DFT results

HSE06 gives the (11-20) surface of Ba2Pt [R-3m] (11.3 Å film) a DOS near EF (about ±0.2 eV) of 0.531 states/eV per atom.
SCAN+rVV10 gives Hf3Se4 (010) [C2/m, No. 12] (8.9 Å thick) a DOS near EF (about ±0.2 eV) of 0.528 states/eV per atom.
mBEEF gives V2Sn (100) [I4/mmm, No. 139] (4.8 Å thick) a DOS near EF (about ±0.2 eV) of 0.880 states/eV per atom.
LDA gives Y5TeSe5 (100) [C2/m, No. 12] (12.2 Å thick) a DOS near EF (about ±0.2 eV) of 0.552 states/eV per atom.